Computed values

| crystal | system | functional | remark | total kinetic energy of the slab atoms after 34.9 fs [eV] | total kinetic energy of the slab atoms after 51.2 fs [eV] | total kinetic energy of the slab atoms after 65.7 fs [eV] | total kinetic energy of the slab atoms after 80.3 fs [eV] | total kinetic energy of the slab atoms after 122.1 fs [eV] | total kinetic energy of the slab atoms after 204 fs [eV] |
|---|---|---|---|---|---|---|---|---|---|
| reconstructed a-SiO2 surface with F | one impact of a neutral 35 eV Ar atom, at normal incidence onto a 0 K slab, aimed 0.1 Å from the highest Si, flight line 0.89 Å from F (0.8 Å above the top) and 0.10 Å from Si (0.4 Å below the top), depth below the top host atom, heights above it negative | r2SCAN molecular dynamics | one trajectory, not a mean; a learned potential made the glass | 18.02 | 17.50 | 16.45 | 14.77 | 9.59 | 9.93 |